First-principles data

Formula & Symmetry & Case & Theory & Total spin moment per cell [Bohr magnetons] & Largest single-site spin moment (m$_{max}$) [Bohr magnetons] \\
\hline
chalcopyrite CuGaS$_{2}$ & I$\bar{4}$2d, No. 122 & Bi$_{S}$, on 1 of 16 sublattice sites & r²SCAN+rVV10 & 1 & 0.207 \\